Calculated properties

Li10N3Br in P-6m2 was studied in TASK, where its theoretical largest energy gap near the Fermi level equals 2.380 eV and its theoretical HOMO-LUMO gap equals 2.380 eV.

Sb substituting for Ge in Ta2V2GeSi in P4mm (1 in 4) was studied in SOGGA, where its DOS within ~0.4 eV of EF equals 0.631 states/eV per atom.